First-principles data

Compound  Symmetry  experimental value  Functional  Remark  Calculated VBM–CBM gap [eV]
Ga₃CuAs₂Se₂  P4̄m2  -  DD-r²SCANH with spin-orbit coupling  -  0.76
HfDy₃N₄  Cmmm  -  r²SCAN  4f levels left out  0.00
orthorhombic calcium titanium oxide  -  band gap = 3.6 eV (orthorhombic)  an optimally tuned hybrid  -  4.24
Al₂SbP  R3m  -  DD-r²SCANH with spin-orbit coupling  -  1.10